Formula	System	Theory	Remark	Adsorption-induced vacuum level shift ΔE_vac (relative to the surface without adsorbate) [eV]
low-cristobalite SiO2 (101) facet carrying trimethylsilyloxy groups at 2.4/nm² and OH at 2.4/nm²	reacted NH (turned into CH4N (with CH3 from the slab, on Si)), adsorbed at a surface density of 0.61 × 10¹⁴ per cm²	r2SCAN on r2SCAN+rVV10 geometries	one of several forms of this termination; other products may be lower	-0.17
Cl–Si(100)(2×1) with one Si–Cl bond per dimer atom	reacted SOCl2 (split into Cl2S (with no bond to the surface) and O (on Si)), adsorbed at a surface density of 0.85 × 10¹⁴ per cm²	r2SCAN on r2SCAN+rVV10 geometries	other products may be lower	0.09
amorphous HfO2 with 6.7 OH per nm²	adsorbed product of the step O-H* + O-HfCl3* → (O)2HfCl2* + HCl (earlier: HfCl4 binds at O-H and loses Cl as HCl), coverage 0.84 per nm²	r2SCAN on r2SCAN+rVV10 geometries	one small patch, and a learned potential made the glass; the product may have lower forms	0.97